First-principles data

gaseous MoCl6, name: molybdenum hexachloride by ωB97X-D3(BJ) -> Mo Hirshfeld charge 0.73 e, Hirshfeld charge per Cl atom -0.12 e
gas-phase reaction WOF4(SMe2) → WOF4 + Me2S by ωB97M(2)//PBE0-D3(BJ) (remark: this method missed its lab check) -> bond dissociation energy at 298 K (as an enthalpy) 82.8 kJ mol⁻¹
a-Si:H supercell of composition H₁₂Si₁₀₈ (hydrogen atomic fraction 10%), one CO molecule, site: one cell's bottleneck, ring: 16 Si, center to nearest atom of undisturbed glass: 1.37 Å, shortest contact: C–H 1.89 Å by r2SCAN+rVV10 (remark: a learned potential made the glass; for the intact gas, which may also react with the glass) -> diffusion jump length λ 5.7 Å, maximum host-atom displacement between the endpoints of the migration step 0.3 Å, energy barrier for that single jump from its higher-energy side at coarser settings 1.29 eV, barrier height of that single hop above the lower of its two minima, at coarser numerical settings 1.41 eV
gaseous ReO⁻, quintet, anion of: rhenium monoxide by r2SCAN-D4//ωB97X-D3(BJ) (remark: the triplet is spin-contaminated, so the true gap may differ much) -> spin-state splitting E_triplet − E_quintet (no ZPE) 0.26 eV
(0001) surface of β-Si₃N₄ covered by 6.0 NH₂ and 6.0 NH per nm², reaction N-Hf(C5H5)(NMe2)2* + N2H4 → N-Hf(C5H5)(NMe2)(NHNH2)* + HNMe2 (co-reactant's ligand exchange; following N-H* + HfCp(NMe2)3 → N-Hf(C5H5)(NMe2)2* + HNMe2; the grafted Hf is bonded to one NH of the surface), slab model with a 1.50 nm² lateral cell by HSE06-D3(BJ)//r2SCAN+rVV10 (remark: not checked against measurements) -> adsorption energy before reaction (negative if bound) -0.50 eV, reaction energy ΔE, separated reactants → separated products -0.08 eV, E(separated products, best site found) − E(separated reactants) -0.38 eV, reaction energy from separated reactants to adsorbed products, before desorption 0.03 eV, E_des of the gaseous product -0.11 eV
amorphous SnO2, reaction Sn-O + HF → Sn-F + H-O of one molecule with one Sn-O bond, mean over 3 typical bonds by PBE0-D3(BJ) on r2SCAN+rVV10 geometries (remark: the same calculation in r2SCAN+rVV10 missed its lab check on reaction energies; a learned potential made the glass; the search is unsure in glasses with a metal; many such bonds gave no path; at some sites the attacked bond doesn't fully break) -> Δ_rE relative to the infinitely separated molecule and glass, negative if exoergic 0.25 eV
Pd₃Si (#62), geometry optimized at the r²SCAN level, axis convention c < a < b by PBEsol + Boltzmann transport with a constant relaxation time (remark: the same calculation in r2SCAN missed its lab check on Hall coefficients for a constant mean free path) -> ordinary Hall coefficient R_0 at 295 K in a weak field parallel to a (negative for electron-like carriers) 13.8 ×10⁻¹⁰ m³/C, normal Hall coefficient at 295 K (low field along b, negative for n-type conduction) -8.89 ×10⁻¹⁰ m³/C, ordinary Hall resistivity per unit field ρ_H/B at 295 K for weak B along c (negative for electron-like conduction) 8.97 ×10⁻¹⁰ m³/C, direction-averaged ordinary low-field Hall coefficient R_H at 295 K (negative for electrons) 4.64 ×10⁻¹⁰ m³/C
bare Co(0001) slab, surface Co atom (bonded to 9 Co, and to Si of the adsorbate; level with the adsorbate-free surface's top heavy atom; one of 2 alike) beside the adsorbed product of the step SiMe3* → SiMe2* + Me* (earlier: SiMe3(NMe2) dissociates at its bond to NMe2), surface concentration Γ = 1.19 nm⁻² by PBEsol ΔSCF on r2SCAN+rVV10 geometries (remark: its lab check passed, but had no case like this; the product may have lower forms; about the mean of a spin-split line) -> binding energy offset of the cobalt 2p3/2 photoemission peak from the substrate's own peak -0.10 eV
gas-phase reaction InH2(CF3) → InH + CHF3 by transition-state theory on ωB97M(2)//PBE0-D3(BJ) (remark: not checked against measurements) -> common logarithm of the unimolecular rate coefficient in the high-pressure limit (s⁻¹), 200 °C -12.4, common logarithm of the unimolecular rate coefficient in the high-pressure limit (s⁻¹), 300 °C -7.9, common logarithm of the unimolecular rate coefficient in the high-pressure limit (s⁻¹), 400 °C -4.7
adsorbate-free Cu(111) surface, ordered monolayer of the thiol C11H24S (R-SH → RS* + ½ H2, R = undecyl), surface density 4.55 molecules per nm², 1 in each cell by BEEF-vdW on rev-vdW-DF2 geometries (remark: this kind of calculation missed its lab check; without the metal adatoms that real thiolates bind; such changes were mostly too negative) -> change in work function after coating (Δφ) -0.99 eV
orthorhombic Hf0.5Zr0.5O2 between W(001) electrodes with 6.0 more O per nm², W atom (bonded to 2 O at 1.98 to 2.13 Å and 7 W at 2.70 to 3.27 Å; in the electrode's outer plane that the polarization points away from) in a stack by r2SCAN ΔSCF (remark: atoms' shifts narrowly missed their lab check; one small model of the interface; the stack has a lower, rebuilt form) -> W 4f7/2 BE (vs. E_F, calibrated to one measured line) 31.63 eV, W 4f CLS vs. mean BE inside the electrode 0.65 eV
Zn + In system (two neutral atoms in free space), lowest-energy electronic solution found, head-on encounter, energy as E_CM by scalar-relativistic r2SCAN (remark: not checked against measurements) -> r_min(E = 1 eV) 2.100 Å, r_min(E = 3 eV) 1.907 Å, r_min(E = 10 eV) 1.641 Å, r_min(E = 30 eV) 1.381 Å, r_min(E = 100 eV) 1.111 Å, r_min(E = 300 eV) 0.873 Å
interstitially incorporated Ga in amorphous Al₂O₃, electron chemical potential at midgap by DFT-r2SCAN (remark: not checked against measurements; a learned potential made the glass) -> q of the most stable charge state 1 e
amorphous In-Zn oxide (In:Zn = 1:5), O atom (neighbours Zn at 1.93 Å (which has 4 O), Zn at 1.96 Å (4 O), In at 2.12 Å (5 O); 2.46 Å from the defect) at interstitial H (charge -1; as H on metal; nearest metals Zn at 1.6 Å, Zn at 1.7 Å, Zn at 2.7 Å, Zn at 2.8 Å and In at 2.8 Å) by LAK on r2SCAN geometries (remark: such values missed their lab check; a learned potential made the glass; usually not the lowest form at this charge) -> C_Q(¹⁷O) 2.30 MHz, asymmetry parameter η of the electric field gradient tensor 0.82
the reaction MoO2Cl2* → MoOCl2* + O* on Mo(321) precovered with 10.8 O per nm², 1.11 nm² cell by harmonic transition-state theory on rev-vdW-DF2 (remark: this method missed its lab check on clean surfaces' barriers; the barrier may be far too high, as the path may not begin at the reactant's lowest pose; the saddle has no imaginary mode on a rigid slab; the layer rearranges into a higher form than its reference, and a lower one may exist; an earlier saddle may be higher; may be too fast, as any rise to the separated fragments isn't counted) -> log10 of the reactive sticking probability at 300 °C, assuming no blocking by the layer 0.0
amorphous 5:1:6 indium-gallium-zinc oxide, Zn atom (bonded to 4 O; 2.78 Å from the defect) at an O vacancy (charge 0; the missing O was bonded to 1 In, 1 Ga and 2 Zn; nearest metals Ga at 1.7 Å, In at 1.8 Å, Zn at 1.9 Å, Zn at 2.8 Å and Zn at 2.9 Å) by HSE06 on r2SCAN geometries (remark: such values missed their lab check; a learned potential made the glass) -> ⁶⁷Zn quadrupolar coupling constant C_Q 25.8 MHz
bis(1,4-di-tert-butyl-1,4-diazabutadiene)cobalt adsorbed on hydroxylated α-Al2O3(0001), with 15.3 bridging OH per nm², 0.73 intact molecules per nm² by rev-vdW-DF2//r2SCAN+rVV10 (remark: not checked against measurements) -> adsorption energy (negative if bound) -0.93 eV
amorphous InGaZnO4 of low density (5.53 g/cm³), O atom (bonded to 1 Ga and 2 Zn; 2.97 Å from the defect) at an O vacancy holding two H (charge 0; as two H on metals; the missing O was bonded to 2 In and 2 Zn; nearest metals In at 2.0 Å, Zn at 2.2 Å, In at 2.3 Å, Zn at 2.5 Å and Zn at 3.5 Å) by HSE06 on r2SCAN geometries (remark: such values missed their lab check; a learned potential made the glass) -> C_Q(¹⁷O) 3.93 MHz
polar Pca2_1 Hf₀.₅Zr₀.₅O₂(111) slab between the (0001) faces of two ruthenium electrodes shorted together, 6 cation planes thick, ordered alloy, hcp Ru strained to fit the film, abrupt single-domain model, polarization counted from cubic fluorite, with 1/2 O removed and 1/2 N added for each outermost cation at its top interface, polarized away from the top interface, at the interface that the polarization points away from by r2SCAN+rVV10 (remark: not checked against measurements) -> interface distance d from the film's terminal cations to the electrode's first atomic layer 2.75 Å, rumpling of the electrode's first atomic plane 0.20 Å, total Bader charge in the interface-side half of the electrode slab 2.18 e/nm², mean QTAIM charge of the outermost N atoms in the film -1.30 e, mean QTAIM charge of the outermost O atoms in the film -1.28 e, maximum N–cation rumpling at the film's termination (positive for N outward) 1.46 Å
ligand-exchange pathway from HfCl₄ + SiH₂Cl₂ to HfHCl₃ + SiHCl₃ in the gas phase by PW6B95-D3(BJ)//ωB97X-D3(BJ) (remark: not checked against measurements) -> heat of reaction ΔH at 298 K 106.2 kJ mol⁻¹
lone Sb atom on a substrate-free h-BN monolayer with a four-atom hole left by taking out one N and its three nearest neighbours by r2SCAN+rVV10 (remark: this method missed its lab check) -> binding strength at the deepest site, measured from the isolated atom (positive if bound) 6.88 eV, energy at the most stable site relative to bulk Sb -4.08 eV, most favorable site energy, adatom on the perfect sheet as reference -6.71 eV
polar orthorhombic (Pca21) HfO₂ with Ca on 3.12% of the cation sites and compensating vacancies on 1.56% of the O sites, ε = +1% (biaxial), (001) film, Hf₃₁CaO₆₃ SQS supercell, uniform P reversal along the tetragonal-mediated path by r2SCAN+rVV10 (remark: not checked against measurements; the tetragonal structure is no minimum here, so the path may pass by others) -> polarisation switching barrier 70.3 meV per formula unit, ΔE(reversed − initial), same dopant site occupancy 15.0 meV per formula unit, switched charge density along c divided by two (P_s) 46.3 μC/cm2
fourth transition state in the aqueous cleavage of the Nb-O bond of NbO(OH)2-ONbO(OH)2 (a cluster model of Nb2O5) by HF2⁻, 3 further explicit waters, etchant at 1 mol/L, a path on which the metal first binds the new group; at this point: Nb-O breaks by B3LYP-D4/C-PCM -> Nb–O_LG distance (LG: leaving group) 3.506 Å, modulus of the imaginary frequency ω_i 40 1/cm
bare TiN(100) surface, reaction SiH2I2 → SiH2I* + I* at a full inhibitor layer of aniline (bound by aniline → C6H6N* + ½ H2; 4.5 per nm²), 1.78 nm² surface unit cell, gas-phase pressure of 10 Pa by transition-state theory on rev-vdW-DF2//r2SCAN+rVV10 (remark: not checked against measurements; from a constrained structure, not a true saddle; the top may be a constrained point on the way into the layer; with estimated vibrations) -> Arrhenius activation energy E_a with the adsorbed state as initial state, T = 400 °C 1.25 eV, log10(k/s⁻¹) from the adsorbed state at 400 °C 4.0, base-10 logarithm of the reverse rate coefficient in s⁻¹ at 400 °C 9.8, log10 of the forward rate per site in s⁻¹ at 400 °C, ignoring the reverse reaction -7.4